DFT results

At the r²SCAN with HSE06 band edges level, Al on Si's site in Na2BeSiO4 [P21/c] (remark: further charges may be stable) shows a (0/-) thermodynamic transition level above the valence band edge of 1.57 eV and a (0/-) thermodynamic transition level below the conduction band edge of 4.95 eV.